free-standing wurtzite (P6_3mc) GaN(112̄0) slab with 7 cation layers, bare surfaces by r2SCAN+rVV10 (remark: not checked against measurements) => average bond length d_avg in cation layer 1 from the surface (mean of both sides of the slab) 1.869 Å, average bond length d_avg in cation layer 2 from the surface (mean of both sides of the slab) 1.945 Å, average bond length d_avg in cation layer 3 from the surface (mean of both sides of the slab) 1.954 Å, average bond length d_avg in cation layer 4 from the surface (mean of both sides of the slab) 1.947 Å
orthorhombic Hf₀.₅Zr₀.₅O₂(100) film on an amorphous SiO₂ substrate, Si atom (bonded to 3 O at 1.61 to 1.65 Å and 1 Si at 2.34 Å; 3.3 Å from the defect's centre; 1.6 Å into the amorphous SiO2 from the interface) at an O vacancy (charge 0; 0.7 Å into the amorphous SiO2 from the interface) in a stack by PBEsol ΔSCF on HSE06 geometries (remark: atoms' shifts narrowly missed their lab check; one small model of the interface; the alloy is an ordered stand-in; atoms move off their sites; the frozen core made Si's shifts 12% too large in test molecules) => Si 2p core-level shift with respect to the mean binding energy in the interior of a-SiO₂ without the defect -1.61 eV, initial-state component of the Si 2p binding-energy shift, referenced to the average peak position inside the pristine a-SiO₂ -0.85 eV, core-hole relaxation contribution to the Si 2p chemical shift vs. the defect-free a-SiO₂ interior average -0.76 eV
surface reaction SiH₄_ads → SiH₃_ads + H_ads on Mo(110) with 10.7 × 10¹⁴ cm⁻² of preadsorbed F, 1.12 nm² surface supercell by r2SCAN+rVV10//rev-vdW-DF2 (remark: the same calculation in rev-vdW-DF2 missed its lab check on clean surfaces' barriers; the layer rearranges into a higher form than its reference, and a lower one may exist; an adsorbed state may be short-lived; it may split as it lands; the layer has a lower arrangement that the search missed; the top lies below the separated reactants or products) => activation energy (E_a) relative to the adsorbed reactant state -0.06 eV
H⁺ dissociation from aqueous [WO₂(O₂)(OH)]⁻ to form [WO₃(O₂)]²⁻, ligand, in any protonation state: peroxide by PBE0-D3(BJ)/SMD//B3LYP-D4 with no outer waters and a literature proton hydration energy (remark: the same calculation in ωB97M-V/SMD missed its lab check; the method's mean absolute error on like measurements is 4.1 log units) => −log K_a at 25 °C 12.4
clean amorphous HfO₂ surface, etch step *OH + *OH → *O + H2O(g) (H2O forming from OH and a neighbouring OH; once the site has reacted with 2 HF), surface unit cell of 1.19 nm² by HSE06-D3(BJ)//r2SCAN+rVV10 (remark: not checked against measurements; a better way to the gas may need less; one patch of a glass that a learned potential made; the initial surface may have a lower form) => overall activation energy with desorption included, taken as the largest climb from any state to a later one 2.09 eV
amorphous InGaZnO4 (cooled at 3 K/ps), 24 Zn atoms, defect-free, quenched sample 4 by r2SCAN meta-GGA (remark: not checked against measurements; a learned potential made the glass) => standard deviation of per-atom Zn 1s binding-energy shifts in the initial-state approximation 0.28 eV, lowest Zn 1s binding energy relative to the mean over Zn atoms (initial state) -0.62 eV, most positive initial-state Zn 1s chemical shift from the average binding energy of these zinc atoms 0.39 eV
otherwise H-passivated 4H-SiC(0001̄) surface with bilayer-high steps, reaction B(CH3)3(g) → B(CH3)2* + CH3* (dissociative adsorption) at two neighbouring atoms of a step's edge (bare Si and bare Si), surface cell area 2.62 nm² by HSE06-D3(BJ)//r2SCAN+rVV10 (remark: r2SCAN+rVV10 missed its lab check on barriers; a spin crossing wasn't calculated) => activation energy from the adsorbed state 0.23 eV, energy barrier of the reverse step 1.62 eV
bare (110) face of RuAl, F atom (bonded to Si, and to Al of the surface; one of 2 alike) of intact adsorbed SiF4, at a coverage of 1.00/nm² by RPBE ΔSCF on r2SCAN+rVV10 geometries (remark: its lab check passed, but had no case like this; partly dissociated, with a bond stretched by over 18%; at best metastable, as a reacted form is lower) => F 1s BE (vs. E_F, one-point calibration to experiment) 684.74 eV
OH-terminated amorphous Al₂O₃ (7.2 OH nm⁻²), chlorotrimethylsilane adsorbed, 1.11 nm² surface unit cell by r2SCAN+rVV10 (remark: one patch of a glass that a learned potential made; the slab has a lower form) => μ_cell(after adsorption) − μ_cell(before adsorption), positive for the positive end outward 0.01 e Å, ZPE correction to the adsorption energy 0.03 eV, entropy change upon adsorption within the harmonic approximation, T = 250 °C, p = 1 bar -159 J/(mol K)
O vacancy in a stack of orthorhombic Hf0.5Zr0.5O2 between W(001) electrodes, site coordinated to 2 Hf and 1 W, 2.0 Å from the electrode's surface plane at interface 1, 7.5×10¹³ cm⁻² by LAK (remark: one site in one model) => Bader electrons gained by the electrode from the defect 0.82
otherwise clean Si(111)-2×2 with adatoms, reaction Cl* + H* → HCl(g) (recombinative desorption) at an adatom and the nearest rest atom (Si-Cl and Si-H), 1.54 nm² cell by RPBE//r2SCAN+rVV10 (remark: not checked against measurements) => net reaction energy to the desorbed, separated products 2.23 eV, surface reaction energy excluding product desorption 2.11 eV, energy required to desorb the gaseous product 0.12 eV
Al3Sc (Pm-3m), free-standing 0.61 nm thick (100) film, 3 atomic layers, both faces Al-terminated, with 6 O atoms/nm² adsorbed in an ordered layer on the top face, 300 K, current along [011] by PBEsol on rescaled r2SCAN geometries (remark: not checked against measurements) => Sharvin conductance per width G_Sh/W at a Fermi-level offset of -0.2 eV 4.48 G₀/nm, Sharvin conductance per width G_Sh/W at a Fermi-level offset of -0.1 eV 4.36 G₀/nm, Sharvin conductance per width G_Sh/W at a Fermi-level offset of +0.1 eV 3.29 G₀/nm, Sharvin conductance per width G_Sh/W at a Fermi-level offset of +0.2 eV 3.40 G₀/nm